Calculated properties

formula, symmetry, system, method, remark, work function [eV]
Mg3Ga, -, "(111) film, thickness ≈ 12 Å, Y substituted for the outermost Ga", PBEsol, -, 3.0
rhombohedral HfTe2, "R-3m, no. 166", "sheet, 2-layer slab", rev-vdW-DF2, doubtful, 4.9
(110) tetragonal Sc2PtSn surface, "P4/mmm, no. 123", t_film = 6.9 Å, optPBE-vdW, -, 3.9
(110) monoclinic Ti6N5 surface, "C2/m, no. 12", t_film = 8.5 Å, HISS, -, 3.1